Simulation summary

formula	theory	remark	log10 of an upper bound on the high-pressure rate constant in s⁻¹ (200 °C)	log10 of an upper bound on the high-pressure rate constant in s⁻¹ (300 °C)	log10 of an upper bound on the high-pressure rate constant in s⁻¹ (400 °C)
gas-phase reaction ZrCp2(NMe2)2 → ZrCp2(NMe2) + NMe2	a collision-limit estimate on r2SCAN-D4//PBE0-D3(BJ)	not checked against measurements	-9.0	-3.9	-0.4